lithium beryllium nitride LiBe<sub>4</sub>N<sub>3</sub> [Cmcm, No. 63] by AFQMC on cohesion (against r2SCAN) -> correction by AFQMC to the cohesive energy -0.12 eV per atom